Calculated properties

compound	space group	theory	shear modulus [GPa]	Young's modulus E [GPa]
tetragonal Ni2Ba3O6	#139	r2SCAN meta-GGA	51	131
tetragonal Cu2GdNaF8	#97	r2SCAN+U	32	84
MgZn2-type Au2K	-	r2SCAN meta-GGA	25	66
tetragonal SnIn4Se8	#81	r2SCAN+rVV10	15	38